At the optB86b-vdW on r²SCAN geometries level, Ca diffusion via vacancies in cubic RuSi (space group #221) (on Si's site, paired with a vacancy of Si) (remark: the same calculation in r2SCAN missed its lab check; may not be converged with the cell's size) shows an extrinsic diffusion activation energy (fixed vacancy concentration) of 2.47 eV.
At the PBEsol level, Li on Ta's site in rock-salt TaC (space group Fm-3m) (remark: not checked against measurements) shows a formation energy change ΔE<sub>form</sub> for a -1.5% hydrostatic change in cell volume of -68 meV, a formation energy change ΔE<sub>form</sub> for a +1.5% hydrostatic change in cell volume of 55 meV, an E<sub>f</sub>(ε) − E<sub>f</sub>(0) for biaxial strain ε = -2% in the (001) plane of -223 meV, an E<sub>f</sub>(ε) − E<sub>f</sub>(0) for biaxial strain ε = +2% in the (001) plane of 73 meV, a ΔE<sub>f</sub> at -1% strain under uniaxial stress along [100] of -38 meV and a ΔE<sub>f</sub> at +1% strain under uniaxial stress along [100] of 19 meV.
According to r²SCAN+rVV10//rev-vdW-DF2, the COOH adsorbate on ruthenium (10-15) with ethylbenzene preadsorbed at an areal density of 1.8 nm⁻² (1.69 nm² cell, PhEt: ethylbenzene) (remark: the same calculation in rev-vdW-DF2 missed its lab check on clean surfaces) has a formation energy (gas-phase references: H<sub>2</sub>O, CH<sub>4</sub>, H<sub>2</sub>) of 0.89 eV.
At the r²SCAN+rVV10 level, the reaction W-O + HF → W-F + H-O of one molecule with one W-O bond in amorphous WO3 (at one 1.93 Å bond picked as typical, with the attacked W bonded to 6 O, and the leaving O to 2 W at an angle of 109° to the bond, before the molecule comes) (remark: a learned potential made the glass; its cells are open ones, with large voids) shows a net charge on the attacked W by Bader partitioning of 3.07 e and a leaving O Bader charge of -1.04 e.
At the HSE06 level, an interface-adjacent H interstitial in the HfO<sub>2</sub>/GaN(0001) heterostructure (1.1 Å into the amorphous HfO2 from interface 1, the Ga face, (0001), of GaN against HfO2, bonded to 1 O at charge +1, bonded to 1 Ga + 1 Hf at charge -1) (remark: one site in one model; the H stays a proton, with its electrons on the stack's own atoms) shows a total spin moment in charge state 0 of 1 μ_B, a shortest bond length of the H atom, to O, charge state 0 of 1.000 angstrom, an IAO partial charge on H (charge state 0) of 0.26 e and a maximum Hirshfeld spin moment on a single atom (Hf), charge state 0 of 0.38 μ_B.
At the r2SCAN level, an O atom (bonded to 1 Ga and 3 Zn; 2.79 Å from the defect) at interstitial H (charge +1; as a hydroxyl; nearest metals In at 2.4 Å, Zn at 2.4 Å, Zn at 2.5 Å, Zn at 2.6 Å and Zn at 2.7 Å) in amorphous In-Ga-Zn oxide (In:Ga:Zn = 2:1:3) (remark: such values missed their lab check; a learned potential made the glass; the sign means little, as η is near 1) shows a nuclear quadrupole coupling constant C_Q of ¹⁷O of 2.93 MHz and a η<sub>Q</sub> of 0.99.
At the r²SCAN+rVV10 level, the band of the Hf-N stretch of N bonded to two C and Hf (mixed with the rock of CH3 bonded to N; symmetric N-C stretch of CH3 bonded to N; 2 modes per cell) at the reacting site after the step Zr-O-H* + Hf(NMe2)4 → Zr-O-Hf(NMe2)3* + HNMe2 (earlier: ZrCl4 binds at O-H and loses Cl as HCl, then H2O replaces the grafted group's Cl with OH, releasing HCl (three times)) on hydroxylated α-cristobalite SiO<sub>2</sub>(101) (single silanols, 4.9 OH/nm²) (1.6 nm² cell) (remark: such values missed their lab check in r2SCAN+rVV10; the product may have lower forms) shows an ω<sub>harm</sub> (lowest mode of the band) of 526 cm-1 and a ν̃_harm of the band's highest-wavenumber component of 541 cm-1.
According to LAK on r²SCAN geometries, a Zn atom (bonded to 4 O; 3.26 Å from the defect) at an O vacancy (charge 0; the missing O was bonded to 4 Zn; nearest metals Zn at 1.7 Å, Zn at 1.8 Å, Zn at 2.0 Å, Zn at 3.1 Å and Zn at 3.3 Å) in amorphous ternary oxide containing gallium and zinc in a mole ratio of 1 to 2 (remark: such values missed their lab check; a learned potential made the glass) has a C_Q(⁶⁷Zn) of -10.4 MHz.
At the HSE06 on r²SCAN geometries level, an O atom (bonded to 1 In and 3 Zn; 1.68 Å from the defect) at an O vacancy holding two H (charge +2; as one H on metal and a hydroxyl; the missing O was bonded to 1 In and 3 Zn; nearest metals Zn at 1.9 Å, Zn at 2.0 Å, In at 2.2 Å, Zn at 2.2 Å and Zn at 2.8 Å) in amorphous ternary oxide containing indium and zinc in a mole ratio of 1 to 2 (remark: such values missed their lab check; a learned potential made the glass) shows a nuclear quadrupole coupling constant C_Q of ¹⁷O of -1.86 MHz.
According to PBEsol + a Boltzmann size-effect model, Ca2Pt2Cd (space group Immm) (averaged over orientations, single crystal with fully diffuse surfaces) (remark: not checked against measurements; its bulk resistivity comes from a calculation that missed its lab check) has an electrical resistivity at T = 295 K for a square cross-section interconnect line with 5 nm width of 42.0 μΩ cm, an electrical resistivity at T = 295 K for a square cross-section interconnect line with 10 nm width of 26.3 μΩ cm, an electrical resistivity at T = 295 K for a square cross-section interconnect line with 20 nm width of 18.3 μΩ cm and an electrical resistivity at T = 295 K for a square cross-section interconnect line with 50 nm width of 13.6 μΩ cm.
According to a mean-field microkinetic model on RPBE//rev-vdW-DF2 (worse than guessing on published processes), two-step thermal ALD of Cu on Cu(111), with a [CuCl]3 dose followed by a HCHO dose (doses: 10 Pa for 2 s then 100 Pa for 10 s, with 5 s purges) (remark: this model missed its lab check; growth may be false or begin too cold, as the functionals may put it too far downhill; no growth of Cu) has a net Cu atom uptake per ALD cycle at 100 °C of 0.00 atoms/nm², a net Cu atom uptake per ALD cycle at 200 °C of 0.00 atoms/nm², a net Cu atom uptake per ALD cycle at 300 °C of 0.00 atoms/nm² and a net Cu atom uptake per ALD cycle at 400 °C of 0.00 atoms/nm².
According to PBEsol on r²SCAN+rVV10 geometries, a T-phase (P42/nmc) Hf<sub>0.5</sub>Zr<sub>0.5</sub>O<sub>2</sub> (101) film with 6 layers of metal ions and vacuum on both sides (indexed on a 3.6 × 3.6 × 5.2 Å cell, Hf and Zr in alternate planes, with 2 H2O taken up on each face, doped with 2 N for O and 1 O vacancy per 45 Å² cell, dopants in the outermost cation layer at the face with the higher vacuum level before doping) (remark: the same calculation in r2SCAN+rVV10 missed its lab check) has a segregation energy relative to dopants at the film center (negative when segregation is favored) of -1.190 eV per N.
According to TASK, interstitial H near the HfO<sub>2</sub>/InP(001) interface, the InP being In-terminated (6.2 Å into the InP from interface 2, the lower cation-terminated (001) face of InP against HfO2, bonded to 1 P at charge +1, bonded to 1 In at charge -1) (remark: one site in one model; a metastable level in HSE06; its depth differs with its charge; the same calculation in HSE06 missed its lab check) has an E(+1/0) − E<sub>V</sub>, with E<sub>V</sub> of InP of 1.62 eV and an E(0/-1) − E<sub>V</sub>, with E<sub>V</sub> of InP of 0.74 eV.
At the DD-r²SCAN level, Mo replacing Ti (Mo<sub>Ti</sub>) in tetragonal SrTiO<sub>3</sub> (space group #140) (net spin 2 μB at charge 0 and 3 μB at charge -1) (remark: depends on the cell's size; may include a distortion of the host itself; from an extrapolated curve; such barriers missed their lab check, and real ones can be far lower) shows a classical thermal barrier for hole capture from the 1D configuration-coordinate model, starting charge state -1 of 1.69 eV.
According to PBEsol, an ordered alloy with Fe substituting for 1 of 8 Ti atoms in TiN (space group #225) (neutral Ti7FeN8 cell of symmetry Fm-3m) has a mean lattice parameter ⟨a⟩ (host-cell basis) of 4.201 angstrom.
According to RPBE, InAs (space group F-43m) (in biaxial tension in (110), equal strains in the plane, free along its normal) (remark: not checked against measurements) has a theoretical biaxial strength at the first true-stress peak of 7.22 GPa and an engineering strain at the ideal biaxial strength of 16 %.
According to LAK on r²SCAN geometries, an O atom (bonded to 4 In at 2.17 to 2.29 Å) in amorphous In-Ga oxide (In:Ga = 2:1) (defect-free, quenched sample 7) (remark: such values missed their lab check; a learned potential made the glass) has a nuclear quadrupole coupling constant C_Q of ¹⁷O of -2.03 MHz.
According to rev-vdW-DF2, the reaction Rh(EtCp)(chd)* → Rh(cyclo[CH2CHCHCHCHCH])(EtCp)* + H* on Rh(211) precovered with 7.9 NH per nm² (1.78 nm² cell, chd: 1,3-cyclohexadiene) (remark: this method missed its lab check on clean surfaces' barriers; it binds differently on the clean surface) has a transition-state destabilization relative to the clean surface, both energies referenced to the gas (positive = less stable) of 3.66 eV.
At the r²SCAN+rVV10 level, the short-circuited TiC(111)/wz-Ga<sub>0.67</sub>Sc<sub>0.33</sub>N(0001)/TiC(111) heterostructure with each electrode terminated by its Ti plane (8 cation planes thick, ordered alloy with zigzag chains of the rarer cation, rock-salt TiC strained to fit the film, single domain, planes counted from the interface that the polarization points away from) (remark: not checked against measurements; the electrode is strained by up to 6.3%; an interface reacted) shows an electronic density of states D(E<sub>F</sub>) in cation layer 7 of 0.022 per eV per cation and an electronic density of states D(E<sub>F</sub>) in cation layer 8 of 0.081 per eV per cation.
At the r2SCAN level, an O atom (bonded to 4 In; 2.80 Å from the defect) at an O vacancy holding one H (charge +1; as H on metal; the missing O was bonded to 3 In and 1 Ga; nearest metals In at 2.1 Å, Ga at 2.2 Å, In at 2.2 Å, In at 2.5 Å and In at 3.4 Å) in amorphous In-Ga oxide (In:Ga = 3:1) (remark: such values missed their lab check; a learned potential made the glass) shows a nuclear quadrupole coupling constant C_Q of ¹⁷O of 2.30 MHz and a η<sub>Q</sub> of 0.67.
At the r2SCAN level, vanadium replacing Al in rhombohedral LaAlO<sub>3</sub> (space group #167) (in its lowest form at each charge) (remark: rough, as the host's stress is far from linear; the supercell may bias an open shell's anisotropy; not checked against measurements) shows a lowest eigenvalue of the elastic dipole tensor in charge state +1, with the Fermi level at the VBM (positive for lattice expansion) of 3.2 eV, a P<sub>2</sub> (principal elastic dipole components ordered P<sub>1</sub> ≤ P<sub>2</sub> ≤ P<sub>3</sub>, positive = expansive), q = +1, E<sub>F</sub> = E<sub>VBM</sub> of 4.6 eV and an elastic dipole tensor, max. principal value (q = +1, E<sub>F</sub> at VBM, > 0 for expansion) of 5.7 eV.
At the B2GP-PLYP-D3(BJ)//ωB97X-D3(BJ) level, the gas-phase ion-pair formation e⁻ + Sb(SiMe3)Cl2 → SbCl2⁻ + SiMe3⁺ + e⁻ (remark: not checked against measurements; a ground state's spin is unsure) shows a 0 K thermochemical threshold energy of 6.93 eV.
According to G0W0@ωB97X-D3(BJ)//ωB97X-D3(BJ), gaseous cod (name: 1,5-cyclooctadiene) has a binding energy of occupied level 1, counted from the highest, with levels of like energy grouped of 9.2 eV, a binding energy of occupied level 2, counted from the highest, with levels of like energy grouped of 11.3 eV, a binding energy of occupied level 3, counted from the highest, with levels of like energy grouped of 11.5 eV, a binding energy of occupied level 4, counted from the highest, with levels of like energy grouped of 11.9 eV, a binding energy of occupied level 5, counted from the highest, with levels of like energy grouped of 12.7 eV and a binding energy of occupied level 6, counted from the highest, with levels of like energy grouped of 13.1 eV.
According to r²SCAN on HSE06 geometries, the S–B complex (S<sub>C</sub>–B<sub>C</sub>) in 4H-SiC (4H polytype, charge 0, spin 1/2, on the hexagonal site of C and the quasi-cubic site of C, about C1 symmetry, nucleus: Si with 4 C at 1.88 to 1.90 Å, 2.73 Å from the atom with the most spin) (remark: probably depends on the cell's size) has a N↑ − N↓ in the atom's Voronoi cell of 0.059 electrons.